DFT results

[r²SCAN] Tl₂RuCl₂Br₄ (space group C2/m, No. 12), (110)-oriented surface, slab thickness = 5.7 Å: largest spin moment on one atom = 1.420 μB
[HSE] RbZnP (space group P-6m2), (11-20) surface, 12.2 Å film: ionization energy = 3.75 eV